First-principles data

At the DFT (PBEsol) level, the band of the bend of OH bonded to Hf and Si (the lower in wavenumber of 2 such; one mode per cell) at the reacting site before the step Hf-O-H* + SiCl4 → Hf-O-SiCl3* + HCl (earlier: HfCl4 binds at O-H and loses Cl as HCl, then H2O replaces the grafted group's Cl with OH, releasing HCl (three times)) on (101) surface of α-cristobalite SiO2 with 4.9 Q³ silanols/nm² (slab model with a cell area of 1.6 nm²) (remark: not checked against measurements; less sure, as it couples to atoms that were held) shows an IIR per cell (E ⊥ surface) of 24 km/mol. According to DFT (PBEsol), the band of the antisymmetric Si-H stretch of SiH3 bonded to Ge (one mode per cell) at the reacting site before the step SiH3* → SiH* + H2(g) (at two bonded surface atoms (Ge-SiH3 and Ge-H)) on Si(110) surface with all other sites capped by H (slab model with a cell area of 1.3 nm²) (remark: not checked against measurements) has an IIR per cell (E ⊥ surface) of 0.1 km/mol. According to rev-vdW-DF2, the band of the rock of CH3 bonded to N (the highest in wavenumber of 4 such; 2 modes per cell) at the reacting site after the step N-H* + HfCp(NMe2)3 → N-Hf(C5H5)(NMe2)2* + HNMe2 on β-Si3N4(0001) covered with NH2 (6.0 nm⁻²) and NH (6.0 nm⁻²) (slab model with a cell area of 1.5 nm²) (remark: not checked against measurements; the product may have lower forms) has an IIR per cell (E ⊥ surface) of 3.4 km/mol. According to r2SCAN+rVV10, the band of the symmetric Hf-N stretch of N bonded to two C and Hf (mixed with the rock of CH3 bonded to N; one mode per cell) at the reacting site after the step Ge-H* + Hf(NMe2)4 → Ge-Hf(NMe2)3* + HNMe2 on Ge(100)-(2×1) with the dangling bond of each dimer atom saturated by H (slab model with a cell area of 1.3 nm²) (remark: not checked against measurements; this method's intensities are noisy on Si and Ge, and weak ones by twofold or more; the product may have lower forms) has an IIR per cell (E ⊥ surface) of 2.2 km/mol. According to rev-vdW-DF2, the band of the rock of NH2 bonded to Al (mixed with the wag of NH2 bonded to Al; bend of NH bonded to Al and Hf; the lower in wavenumber of 2 such; one mode per cell) at the reacting site after the step N-H* + Hf(NMe2)4 → N-Hf(NMe2)3* + HNMe2 on AlN(10-10) surface with each top-layer Al capped by one NH2 and each top-layer N by one H (slab model with a cell area of 0.9 nm²) (remark: not checked against measurements; the product may have lower forms; less sure, as it couples to atoms that were held) has an IIR per cell (E ⊥ surface) of 0.0 km/mol. According to rev-vdW-DF2, the band of the O-H stretch of hydrogen-bonded OH bonded to two Al (one mode per cell) at the reacting site after the step O-H* + MoOCl4 → O-MoOCl3* + HCl on hydroxyl-terminated α-Al2O3(0001) (15.3 μ-OH/nm²) (slab model with a cell area of 1.4 nm²) (remark: not checked against measurements; the product may have lower forms) has an IIR per cell (E ⊥ surface) of 1.5 km/mol. According to r2SCAN+rVV10, the band of the bend of OH bonded to two Hf (the higher in wavenumber of 2 such; 2 modes per cell) at the reacting site before the step O-H* + HfBr4 → O-HfBr3* + HBr on hydroxylated m-HfO2(-111) (2.3 terminal OH and 2.3 μ-OH per nm²) (slab model with a cell area of 1.3 nm²) (remark: not checked against measurements) has an IIR per cell (E ⊥ surface) of 2.1 km/mol. At the DFT (PBEsol) level, the band of the Si-H stretch of SiH bonded to three C (the higher in wavenumber of 2 such; 2 modes per cell) at the reacting site before the step SiH4(g) → SiH3* + H* (at two bonded surface atoms (bare Si and bare C)) on SiC(11-20) (4H polytype, otherwise H-capped) (slab model with a cell area of 1.1 nm²) (remark: not checked against measurements) shows an IIR per cell (E ⊥ surface) of 35 km/mol.